low-density amorphous InGaZnO4 (5.53 g/cm³), O atom (bonded to 2 Ga and 1 Zn; 2.83 Å from the defect) at an O vacancy holding one H (charge -1; as H on metal; the missing O was bonded to 1 Ga and 2 Zn; nearest metals Zn at 1.8 Å, Zn at 2.5 Å, Ga at 2.7 Å, Zn at 3.4 Å and Ga at 3.8 Å) / r²SCAN (remark: not checked against measurements; a learned potential made the glass; metals trap two of the electrons, and in HSE06 such forms are almost never as stable as charge +1; without the cell's charged background, about 0.2 eV higher per unit of positive charge; with the core hole its sign may differ) / O 1s XPS binding energy shift (initial-state approximation) referenced to the mean of all O sites in the defect-free film: -0.23 eV / O 1s binding energy shift in the initial-state approximation, relative to the same atom without the defect: 0.03 eV
amorphous indium gallium zinc oxide with an atomic ratio of In:Ga:Zn = 1:3:2, O atom (bonded to 2 Ga and 1 Zn; 3.17 Å from the defect) at an O vacancy holding one H (charge +1; as H on metal; the missing O was bonded to 1 In, 1 Ga and 1 Zn; nearest metals Zn at 1.7 Å, Ga at 2.0 Å, In at 2.6 Å, Ga at 3.1 Å and Ga at 3.2 Å) / r²SCAN (remark: not checked against measurements; a learned potential made the glass; without the cell's charged background, about 0.2 eV higher per unit of positive charge; with the core hole its sign may differ) / O 1s XPS binding energy shift (initial-state approximation) referenced to the mean of all O sites in the defect-free film: -0.13 eV / O 1s binding energy shift in the initial-state approximation, relative to the same atom without the defect: 0.14 eV
amorphous indium gallium zinc oxide with an atomic ratio of In:Ga:Zn = 3:1:2, O atom (bonded to 2 In and 1 Ga; 3.52 Å from the defect) at an O vacancy (charge +2; the missing O was bonded to 1 In, 1 Ga and 2 Zn; nearest metals Ga at 1.9 Å, In at 2.4 Å, Zn at 2.4 Å, Zn at 2.9 Å and Zn at 3.0 Å) / r²SCAN (remark: not checked against measurements; a learned potential made the glass; includes a lasting rearrangement of the glass; without the cell's charged background, about 0.2 eV higher per unit of positive charge; with the core hole its sign may differ) / O 1s XPS binding energy shift (initial-state approximation) referenced to the mean of all O sites in the defect-free film: 0.23 eV / O 1s binding energy shift in the initial-state approximation, relative to the same atom without the defect: 0.03 eV
amorphous Ga2O3, O atom (bonded to 3 Ga; 1.67 Å from the defect) at an O vacancy (charge +2; the missing O was bonded to 3 Ga; nearest metals Ga at 1.7 Å, Ga at 2.0 Å, Ga at 2.0 Å, Ga at 3.0 Å and Ga at 3.5 Å) / r²SCAN (remark: not checked against measurements; a learned potential made the glass; includes a lasting rearrangement of the glass; without the cell's charged background, about 0.2 eV higher per unit of positive charge; with the core hole its sign may differ) / O 1s XPS binding energy shift (initial-state approximation) referenced to the mean of all O sites in the defect-free film: -0.25 eV / O 1s binding energy shift in the initial-state approximation, relative to the same atom without the defect: 0.27 eV
amorphous In-Ga-Zn oxide (In:Ga:Zn = 4:1:1), O atom (neighbours In at 2.06 Å (which has 5 O), In at 2.08 Å (6 O), In at 2.12 Å (6 O); 2.97 Å from the defect) at an O vacancy holding one H (charge -1; as H on metal; the missing O was bonded to 3 In and 1 Zn; nearest metals Zn at 1.6 Å, In at 2.1 Å, In at 2.2 Å, In at 3.6 Å and In at 3.7 Å) / r²SCAN (remark: not checked against measurements; a learned potential made the glass; it may ionize in a larger cell; metals trap two of the electrons, and in HSE06 such forms are almost never as stable as charge +1; includes a lasting rearrangement of the glass; without the cell's charged background, about 0.2 eV higher per unit of positive charge; with the core hole its sign may differ) / O 1s XPS binding energy shift (initial-state approximation) referenced to the mean of all O sites in the defect-free film: -0.50 eV / O 1s binding energy shift in the initial-state approximation, relative to the same atom without the defect: -0.86 eV
a-InGaO (In:Ga = 3:1), O atom (bonded to 2 In and 1 Ga; 2.52 Å from the defect) at interstitial H (charge -1; as H on metal; nearest metals In at 1.9 Å, In at 2.0 Å, Ga at 2.8 Å, Ga at 3.2 Å and In at 3.4 Å) / r²SCAN (remark: not checked against measurements; a learned potential made the glass; usually not the lowest form at this charge; without the cell's charged background, about 0.2 eV higher per unit of positive charge; with the core hole its sign may differ) / O 1s XPS binding energy shift (initial-state approximation) referenced to the mean of all O sites in the defect-free film: -0.04 eV / O 1s binding energy shift in the initial-state approximation, relative to the same atom without the defect: -0.23 eV
amorphous In-Ga-Zn oxide (In:Ga:Zn = 10:1:1), O atom (bonded to 2 In and 1 Ga; 2.96 Å from the defect) at interstitial H (charge +1; as a hydroxyl; nearest metals Zn at 2.2 Å, In at 2.5 Å, In at 2.6 Å, In at 2.7 Å and In at 2.9 Å) / r²SCAN (remark: not checked against measurements; a learned potential made the glass; without the cell's charged background, about 0.2 eV higher per unit of positive charge; with the core hole its sign may differ) / O 1s XPS binding energy shift (initial-state approximation) referenced to the mean of all O sites in the defect-free film: -0.41 eV / O 1s binding energy shift in the initial-state approximation, relative to the same atom without the defect: 0.01 eV
amorphous indium gallium zinc oxide with an atomic ratio of In:Ga:Zn = 2:1:1, O atom (bonded to 2 In, 1 Ga and 1 Zn; 3.11 Å from the defect) at an O vacancy (charge +2; the missing O was bonded to 3 In and 1 Zn; nearest metals In at 2.1 Å, In at 2.4 Å, Zn at 2.5 Å, In at 2.8 Å and Zn at 3.1 Å) / r²SCAN (remark: not checked against measurements; a learned potential made the glass; includes a lasting rearrangement of the glass; without the cell's charged background, about 0.2 eV higher per unit of positive charge; with the core hole its sign may differ) / O 1s XPS binding energy shift (initial-state approximation) referenced to the mean of all O sites in the defect-free film: 0.40 eV / O 1s binding energy shift in the initial-state approximation, relative to the same atom without the defect: 0.20 eV
amorphous indium gallium zinc oxide with an atomic ratio of In:Ga:Zn = 2:2:1, O atom (bonded to 1 In and 2 Ga; 3.50 Å from the defect) at interstitial H (charge -1; as H on metal; nearest metals Ga at 1.7 Å, Zn at 1.7 Å, In at 3.0 Å, Ga at 3.0 Å and In at 3.2 Å) / r²SCAN (remark: not checked against measurements; a learned potential made the glass; usually not the lowest form at this charge; includes a lasting rearrangement of the glass; without the cell's charged background, about 0.2 eV higher per unit of positive charge; with the core hole its sign may differ) / O 1s XPS binding energy shift (initial-state approximation) referenced to the mean of all O sites in the defect-free film: -0.21 eV / O 1s binding energy shift in the initial-state approximation, relative to the same atom without the defect: 0.16 eV